hybrid DFT (HSE06) predicts that KNaMg₂Bi₂ (P4mm, No. 99) has a calculated widest gap near the Fermi level of 0.713 eV and a calculated gap between filled and empty levels of 0.713 eV.
PBEsol+SOC gives Sc₃Zn₄SnSi (P6̄, No. 174) (remark: doubtful: it includes the strain energy of another functional's geometry) a formation energy of -0.53 eV per atom.
hybrid DFT (HSE06) predicts that Cs₂MgCl₄ (I4/mmm, No. 139) has a calculated smallest direct gap of 6.345 eV.
DFT (r2SCAN) gives a (001)-oriented TaNi₄P₂ surface (P4₂/mnm, No. 136) (thickness t = 8.7 Å) a mean distance to the nearest neighbour of 2.250 Å, a distance between the film's outermost nuclei of 7.204 Å and a shortest distance between two atoms of 2.174 Å.
r2SCAN+rVV10 gives a neutral Cu vacancy (site 4 of 5) in Cu14ZnIn (P4/mmm) (32-atom cell) a density of states within about 0.4 eV of the Fermi level of 0.291 states/eV per atom.
TM predicts that the point defect Sn_Ru in Ru₄Cu₃O₁₂ (Im3̄, No. 204) (with 25% tin) has a density of states within about 0.4 eV of the Fermi level of 0.598 states/eV per atom.
DFT (PBEsol) gives Ti₂PdN (P6₃/mmc, No. 194) a density of states within about 0.4 eV of the Fermi level of 0.762 states/eV per atom.
GW (G0W0@PBEsol) gives a (110)-oriented B₂CS surface (I4̄2d, No. 122) (thickness t = 10.2 Å) a calculated band gap of 1.70 eV.
hybrid DFT (HSE06) predicts that a (112̄0)-oriented BaIrGeO₆ surface (P312, No. 149) (thickness t = 7.7 Å) (remark: not the ground state) has an ionization potential of 7.22 eV.
hybrid DFT (HSE06) predicts that the point defect Cu_Ge× (site 3 of 3) in Ca₂AuCu₃Ge₄ (P4̄m2, No. 115) (30-atom cell, μ_i = μ_i(pure element)) (remark: doubtful: it includes the strain energy of another functional's geometry) has a formation energy of 1.04 eV.
hybrid DFT (HSE06) gives a (100)-oriented Nb₂Ni surface (I4/mcm, No. 140) (thickness t = 6.2 Å) a calculated band gap of 0.00 eV.
DFT (r2SCAN) gives a (101̄0)-oriented VGaO₃ surface (P6₃/mmc, No. 194) (thickness t = 10.9 Å) a largest spin moment on one atom of 1.686 μB.
DFT (PBEsol) gives the point defect As_Sn in YNiSn (P31m, No. 157) (1 of 9 replaced) a density of states within about 0.4 eV of the Fermi level of 0.421 states/eV per atom.
PET-OMat-S (machine-learned potential) predicts that the point defect V_Ga× (site 2 of 2) in InGa₃N₂As₂ (Cmm2, No. 35) (32-atom cell, μ_i = μ_i(pure element)) has a formation energy of 0.74 eV.
r2SCAN+rVV10 gives a (112̄0)-oriented ZrNbCGe surface (P3̄m1, No. 164) (thickness t = 8.1 Å) a work function of 3.65 eV.
PBEsol+DMFT gives Ti₄Fe₃Ir (P4/mmm, No. 123) a largest lasting moment of a d shell in the paramagnet of 0.412 μB, a largest instantaneous moment of a d shell of 1.731 μB and a mass enhancement of the quasiparticles of 1.501.
PET-MAD-S 1.6 (machine-learned potential) gives a neutral Pd vacancy (next to 10 Pd and 2 Y) in YPd7 (Fm-3m) (32-atom cell, Pd-rich) a formation energy of 1.41 eV.
optB88-vdW gives La₈PtAs₃Te₄ (R3̄m, No. 166) a density of states within about 0.4 eV of the Fermi level of 0.580 states/eV per atom.
hybrid DFT (HSE06) predicts that a (0001)-oriented slab of TiGe₂ (thickness ~11 Å, Ta replacing the outermost Ti atoms) has a density of states within about 0.2 eV of the Fermi level of 0.543 states/eV per atom.
DFT (PBEsol) gives the point defect Re_Mn in MgMnAu₂ (P4/mmm, No. 123) (1 of 8 replaced) (remark: doubtful) a density of states within about 0.4 eV of the Fermi level of 0.481 states/eV per atom, a spin polarisation near the Fermi level of -18.69 %, a net spin moment of the cell of 26.86 μB and a largest spin moment on one atom of 3.884 μB.
r2SCAN+D4 predicts that a two-dimensional crystal of In₂Ga₆Se₇S (Cm, No. 8) (2 layers thick) (remark: doubtful) has an electron affinity of 3.88 eV.
rev-vdW-DF2 gives a sheet of Sb2S2Te (R-3m) (1 layer) an electron affinity of 5.03 eV.
DFT (r2SCAN) gives RbTl₂ClBr₂ (Cm, No. 8) a volume of 37.1 Å³ per atom.
HISS predicts that a (010)-oriented KSr₂RuO₅ surface (Immm, No. 71) (thickness t = 9.1 Å) (remark: not the ground state) has a largest spin moment on one atom of 1.917 μB.
vdW-DF-cx gives a (100)-oriented ZrNi₂Si₂ surface (I4/mmm, No. 139) (thickness t = 7.5 Å) (remark: doubtful: it includes the strain energy of another functional's geometry) a surface energy of 2.74 J/m².
DFT (LDA) predicts that the point defect Ruᵢ× in Ca₂RuIr₃Si₄ (P4̄m2, No. 115) (40-atom cell, μ_i = μ_i(pure element)) (remark: doubtful: it includes the strain energy of another functional's geometry) has a formation energy of 2.64 eV.
hybrid DFT (HSE06) gives AlGaSb₂O₈ (Cm, No. 8) a mean distance from Ga to its 6 nearest neighbours of 1.992 Å and a mean distance from Al to its 6 nearest neighbours of 1.945 Å.
evGW0@PBEsol gives Rb4Cu3AuO8 (Cm) a calculated band gap of 3.52 eV.
DFT (PBEsol) gives the point defect V_In× in Mg₄In₂N (I4₁/amd, No. 141) (simulation box of 28 atoms) a density of states within about 0.4 eV of the Fermi level of 0.249 states/eV per atom.
WC predicts that a (001)-oriented MoCo₂ surface (Cmcm, No. 63) (thickness t = 6.1 Å) (remark: doubtful: it includes the strain energy of another functional's geometry) has a surface energy of 3.11 J/m².
LDA+SOC predicts that LiFeSn₂O₆ (R3, No. 146) (remark: doubtful) has a mean electron effective mass of 3.03 electron masses.
DFT (r2SCAN) predicts that vanadium at the aluminum position in double perovskite Sr₂AlTaO₆ (1 of 4 replaced) has a net spin moment of the cell of 2 μB and a largest spin moment on one atom of 1.477 μB.